At the r²SCAN+U level, EuVF6 (space group R-3) shows a europium site moment of 6.15 μB and a vanadium site moment of 1.33 μB.
According to r²SCAN+U+rVV10, CrCl3·6H2O (space group C2/c) has a chromium site moment of 2.46 μB.
According to r²SCAN, CoRhPt2 (space group P4mm) has a cobalt site moment of 2.29 μB and a rhodium site moment of 1.03 μB.
At the r²SCAN+U level, SrCuHg2F8 (space group P-1) shows a copper site moment of 0.79 μB.